First-principles data

| crystal | system | functional | remark | O 1s binding energy shift relative to O bonded to C in gas-phase HCOOH [eV] | initial-state contribution to the O 1s core-level shift relative to O bonded to C in gas-phase HCOOH [eV] | O 1s final-state shift (screening part only) vs. C-bonded O in HCOOH(g) [eV] |
|---|---|---|---|---|---|---|
| OH-terminated amorphous InGaZnO4 (6.9 OH nm⁻²) | O atom (bonded to C, and to Ga of the surface) of intact adsorbed HCOOH, adsorbed at an areal density of 0.86/nm² | r²SCAN ΔSCF on r²SCAN+rVV10 geometries | not checked against measurements; one small patch, and a learned potential made the glass; the surface is metastable, as it has a lower form | -1.54 | 0.34 | -1.88 |